When carbon at the oxygen position adjacent to hydrogen in an interstitial position (C_{O}–H_{i}) in α-quartz SiO2 (charge -1, atom: O with 2 Si at 1.59 to 1.66 Å, 2.9 Å from the defect) is calculated with r2SCAN ΔSCF (remark: such values missed their lab check), the O 1s core-level shift relative to the perfect crystal is -1.61 eV, the O 1s BE shift due to initial-state effects, relative to the perfect lattice is -1.46 eV and the final-state term of the O 1s CLS (referenced to the defect-free bulk) is -0.15 eV.